Compound & System & Method & Remark & Result \\
\hline
amorphous phase of InGaZnO$_{4}$ (3 K/ps quench) & hydroxyl's O at interstitial H (charge +1) & r2SCAN with a full core hole & such values missed their lab check; a learned potential made the glass; most sites include a lasting rearrangement of the glass & max E$_{centroid}$ across 15 sites for O K-edge XAS (528–548 eV, 1 eV broadening, calibrated on the measured ZnO peak) 539.66 eV; 1-standard-deviation spread in the center of gravity of the O K-edge absorption spectrum over 15 sites 0.24 eV; ΔE$_{onset}$ at the O K absorption edge (same atom, with defect minus without), mean over 15 sites 1.76 eV; displacement of the oxygen K-edge absorption threshold energy from the same atom's defect-free value, minimum over 15 sites 1.29 eV; defect-induced shift of the O K-edge XAS onset for the same atom (highest of 15 sites) 2.36 eV; O K-edge onset shift std. dev. (1σ, 15 sites) 0.32 eV \\
non-crystalline In–Ga–Zn oxide with [In]:[Ga]:[Zn] = 4:1:1 & O atom (of those within 4 Å) whose 1s level changes most at an O vacancy (charge +2) & r2SCAN with a full core hole & such values missed their lab check; a learned potential made the glass; some sites include a lasting rearrangement of the glass & mean O K-edge centroid energy for O bonded to 2 In, 1 Ga and 1 Zn (3 sites, 528–548 eV window, 1 eV broadening, calibrated against the experimental ZnO peak) 538.38 eV; E$_{centroid}$ (O K-edge XAS, 528–548 eV, 1 eV broadening, calibrated to expt. ZnO peak, avg. of the 3 sites bonded to 3 In) 538.16 eV; ΔE$_{onset}$ at the O K absorption edge (same atom, with defect minus without), mean over 16 sites -0.28 eV; displacement of the oxygen K-edge absorption threshold energy from the same atom's defect-free value, minimum over 16 sites -1.38 eV; defect-induced shift of the O K-edge XAS onset for the same atom (highest of 16 sites) 0.40 eV; O K-edge onset shift std. dev. (1σ, 16 sites) 0.41 eV \\
non-crystalline In–Ga–Zn oxide with [In]:[Ga]:[Zn] = 3:1:1 & O atom (of those within 4 Å) whose 1s level changes most at an O vacancy (charge 0) & LAK with a full core hole on r2SCAN geometries & such values missed their lab check; a learned potential made the glass; some sites may ionize in a larger cell; some sites include a lasting rearrangement of the glass & centroid of the O K-edge X-ray absorption spectrum between 528 and 548 eV, broadened by 1 eV, aligned to the experimental peak of ZnO and averaged over 16 sites 538.40 eV; O K-edge XANES centroid energy (min. of 16 sites, range 528–548 eV, broadening 1 eV, calibrated to the expt. ZnO peak) 537.97 eV; max E$_{centroid}$ across 16 sites for O K-edge XAS (528–548 eV, 1 eV broadening, calibrated on the measured ZnO peak) 538.67 eV; 1-standard-deviation spread in the center of gravity of the O K-edge absorption spectrum over 16 sites 0.22 eV; E$_{centroid}$ (O K-edge XAS, 528–548 eV, 1 eV broadening, calibrated to expt. ZnO peak, avg. of the 3 sites bonded to 3 In) 538.43 eV; intensity-weighted mean energy of the O K-edge absorption from 528 to 548 eV, averaged over the 3 sites bonded to 3 indium and 1 gallium atoms, with 1 eV broadening and calibration to the measured peak of ZnO 538.15 eV \\